First-principles data

With HSE06-D3(BJ)//r²SCAN+rVV10, we obtain for the etch step (*Si)(*SiH)2SiF + H2O(g) → (*Si)(*SiH)SiF(OH) + *SiH2 (H2O breaking the Si-Si chain bond) on H-terminated Si(110) (one H per surface Si atom) (1.25 nm² supercell) (remark: r2SCAN+rVV10 missed its lab check on barriers) an activation energy E<sub>a</sub> with respect to the adsorbed reactant state of 1.96 eV, a transition state energy E<sub>TS</sub> referenced to the free reactants of 1.76 eV and a reverse barrier of 1.66 eV.
With HSE06-D3(BJ)//r²SCAN+rVV10, we obtain for the reaction N-H* + Hf(NEtMe)4 → N-Hf(NEtMe)3* + HNEtMe (Hf(NEtMe)4 = tetrakis(ethylmethylamido)hafnium) on amorphous Si2N2O with 1.7 NH2, 3.4 OH and 3.4 NH per nm² (1.18 nm² cell) (remark: r2SCAN+rVV10 missed its lab check on barriers; crowded by its periodic images; its edge-sharing tetrahedra may be unusually reactive; one patch of a glass that a learned potential made; the slab has a lower form) a reaction barrier from the adsorbed state of 0.40 eV and a ΔE<sub>TS</sub> (vs. separated reactants) of -1.01 eV.